Calculated properties

| compound | space group | case | observed | functional | remark | result |
|---|---|---|---|---|---|---|
| Rh₄La₂Si₄ON | P4/mmm | - | - | r2SCAN | - | calculated band-gap energy 0.00 eV |
| L12 Cu₃Ag | Pm3̄m | - | - | r2SCAN | - | formation enthalpy 0.09 eV atom⁻¹ |
| CaCrF5 | Immm | - | - | PBEsol | doubtful: it relaxed to a cell whose proportions differ from the given one's by over 8% | formation enthalpy -3.18 eV atom⁻¹ |
| Rb3TlNa2Li2Te4 | Fmm2 | - | - | PBEsol | - | V/N 33.0 A^3/atom |
| GaAgS₂ | P3m1 | uniaxial strain ε = -1.5% along [112̄0] | unstrained GaAgS2 (I-42d): band gap 2.76 eV (298 K) | PBEsol | - | calculated minimum direct band gap 1.053 eV |
| CuLa₂O₄ | Cmce | -1% biaxial strain parallel to (001) | - | r2SCAN | - | electronic DOS in a window of about ±0.4 eV centered on the Fermi energy 0.145 states/eV per atom; E_strain 2.170 meV/atom; average of the two in-plane principal stresses (tension taken as positive) -2.320 GPa |
| ReNb₈ | I4/mmm | - | - | HSE12s | - | V/N 17.4 A^3/atom |
| UCu2Ge2 | P4/nmm | - | - | HSE06 | doubtful: it includes the strain energy of another functional's geometry | formation enthalpy -0.43 eV atom⁻¹ |
| SnHgAu₂S₂Te₂ | Fmm2 | - | - | SCAN | - | calculated band-gap energy 0.00 eV |
| Pt₂SnHfS₈ | P2/m | in the HfSnPt₂Se₈ lattice | - | rev-vdW-DF2 | - | calculated band-gap energy 0.68 eV |
| HgV₃N₂ | P6₃/mmc | - | - | SevenNet-0 (machine-learned potential) | - | K_0 175 GPa |
| TiMo₂WSe₈ | P3m1 | - | - | HSE06+D3(BJ) | - | V/N 19.2 A^3/atom |
| MoWTa₆ | Cmmm | - | - | MACE-MPA-0 (machine-learned potential) | - | ΔE vs. I4/mmm order -1.800 meV/atom |
| BiIn₅Ag₂Ni₂ | P3m1 | +3% biaxial strain in (0001), no Poisson relaxation | - | BEEF-vdW | - | calculated band-gap energy 0.00 eV |
| Co | Fm-3m | - | - | HSE06 | doubtful: it includes the strain energy of another functional's geometry | ΔE relative to Pm3̄n -134.9 meV/atom |
| Co₂₁B₆Sn₂ | Fm3̄m | - | - | MGGAC | - | electronic DOS in a window of about ±0.4 eV centered on the Fermi energy 0.805 states/eV per atom; near-E_F spin polarization -54.79 %; largest atomic spin magnetic moment 2.168 μ_B |
| Cs2RbCd12As9 | Cmmm | - | - | PBEsol | - | density 6.175 g/cm^3; mean nearest-neighbour distance 2.851 Å; lattice constant a 6.330 Å; unit-cell edge length b 18.98 Å; c 10.63 Å; avg. NN distance at the Cd site (9 neighbors) 3.031 Å |
| RbNa2P | R3m | - | - | PET-MAD-S 1.6 (machine-learned potential) | - | V/N 32.8 A^3/atom |
| Fe5Ge | P-3m1 | +1% biaxial strain in the (11-20) plane, other dimensions held | - | PBEsol | - | electronic DOS in a window of about ±0.2 eV centered on the Fermi energy 0.845 states/eV per atom; near-E_F spin polarization -20.38 %; largest atomic spin magnetic moment 2.390 μ_B; average of the two in-plane principal stresses (tension taken as positive) 4.294 GPa |
| Au2In4Sb | I4mm | - | - | LDA | - | calculated band-gap energy 0.00 eV |
| Magnéli phase V₉O₁₇ | - | +1.5% biaxial strain in (001), no Poisson relaxation | - | LDA | doubtful: the cells may differ in a second way, such as a distortion that only some of them made, so their differences needn't come from the stated change | calculated band-gap energy 0.00 eV |
| Ni₂YB₂ | Fddd | uniaxial strain ε = -1% along [001] | - | r2SCAN | - | V/N 12.2 A^3/atom |
| LiSbS₂ | Pnma | - | - | LAK | - | calculated minimum direct band gap 2.223 eV |
| CrPt6Sn | P4/mmm | - | - | LDA | - | electronic DOS in a window of about ±0.2 eV centered on the Fermi energy 1.064 states/eV per atom; near-E_F spin polarization 58.13 %; largest atomic spin magnetic moment 2.419 μ_B |
| NbW₅Ta₆ | Immm | - | - | HISS | - | electronic DOS in a window of about ±0.4 eV centered on the Fermi energy 0.715 states/eV per atom |
| CoI₃ | C2/m | uniaxial strain ε = +0.8% along [010] | - | r2SCAN+rVV10 | doubtful | m_e* 1.22 m₀ |
| Ag₂SrSeTe | P3m1 | +3% biaxial strain parallel to (101̄0) | - | rev-vdW-DF2 | - | V/N 28.2 A^3/atom |
| H₄PdO₂I₂ | Pmna | 2.5 GPa | - | rev-vdW-DF2 | - | strong-absorption edge at α = 10 × 10⁴ cm⁻¹ 0.691 eV; optical reflectivity at a wavelength of 589 nm 29.61 %; 589 nm refractive index 2.585; 589 nm extinction coefficient 1.356; 193 nm refractive index 2.382; 193 nm extinction coefficient 1.170 |
| V6RuCo | Pm-3 | - | - | PET-OMat-S (machine-learned potential) | - | longitudinal sound speed in the polycrystalline material 6.702 km s⁻¹; transverse acoustic velocity v_T in polycrystalline form 3.498 km s⁻¹; Θ_D (elastic) 494.3 K |
| NaIn2Cl3 | Immm | - | - | HSE06 | - | formation enthalpy -1.19 eV atom⁻¹ |
| Ti₂Si | I4/mcm | - | - | PET-OMat-S (machine-learned potential) | - | K_0 141 GPa |
| LaAg2GeSb | P4/nmm | - | - | SCAN | - | calculated band-gap energy 0.00 eV |